{"formula": "50% GaP-alloyed GaAs:Zn (N_Zn = 10^18.95 cm⁻³, T_growth = 1000 °C, anion share = 0.45)", "xc": "Our DFT code (r2SCAN)", "remark": "in holes, at the solubility limit", "log₁₀(doping limit/cm⁻³)": 20.56}
{"formula": "CdTe, doped with 10^19.5 cm⁻³ Ag, grown at 900 °C with anion share 1", "xc": "VASP (PBEsol with hybrid band edges)", "remark": "in holes, at the solubility limit", "log₁₀(doping limit/cm⁻³)": 18.67}
{"formula": "Ge, doped with 10^20.12 cm⁻³ Ga, grown at 900 °C", "xc": "VASP (PBEsol with hybrid band edges)", "remark": "in holes, at the solubility limit", "log₁₀(doping limit/cm⁻³)": 20.67}
{"formula": "MoSe2 grown at 1100 °C (anion share 0.7) with Nb at a doping level of 10^20.7 cm⁻³", "xc": "VASP (PBEsol with hybrid band edges)", "remark": "in holes, at the solubility limit", "log₁₀(doping limit/cm⁻³)": 20.77}
{"formula": "MoS2 grown at 480 °C (anion share 0) with Nb at a doping level of 10^18.3 cm⁻³", "xc": "HSE06 defect energies with mass action", "remark": "in holes, at the solubility limit", "log₁₀(doping limit/cm⁻³)": 17.80}
{"formula": "CdTe with 20% ZnTe, doped with 10^17.4 cm⁻³ As, grown at 420 °C with anion share 0.2", "xc": "Our DFT code (r2SCAN)", "remark": "in holes, at the solubility limit", "log₁₀(doping limit/cm⁻³)": 18.98}
{"formula": "Si grown at 750 °C and doped with B to 10^17.9 cm⁻³", "xc": "VASP (PBEsol)", "remark": "in holes, at the solubility limit", "log₁₀(doping limit/cm⁻³)": 19.32}
{"formula": "GaP, doped with 10^17.1 cm⁻³ Zn, grown at 700 °C with anion share 0.55 and 10^−2 bar of hydrogen, annealed at 500 °C", "xc": "Our DFT code (r2SCAN)", "remark": "in holes, at the solubility limit", "log₁₀(doping limit/cm⁻³)": 19.86}
{"formula": "GaAs grown at 875 °C (anion share 0.6) with Be at a doping level of 10^19 cm⁻³", "xc": "VASP (PBEsol with hybrid band edges)", "remark": "in holes, at the solubility limit", "log₁₀(doping limit/cm⁻³)": 20.17}
{"formula": "SnO grown at 300 °C (anion share 1) with Na at a doping level of 10^16.3 cm⁻³", "xc": "VASP (PBEsol)", "remark": "in holes, at the solubility limit", "log₁₀(doping limit/cm⁻³)": 19.35}
{"formula": "ZnTe grown at 1000 °C (anion share 0.5) with P at a doping level of 10^17.75 cm⁻³", "xc": "HSE (33% exact exchange) defect energies in mass action", "remark": "in holes, at the solubility limit", "log₁₀(doping limit/cm⁻³)": 19.28}
{"formula": "GaSb with 10% AlSb, doped with 10^18.5 cm⁻³ Mg, grown at 525 °C with anion share 0.2", "xc": "VASP (PBEsol)", "remark": "in holes, at the solubility limit", "log₁₀(doping limit/cm⁻³)": 19.65}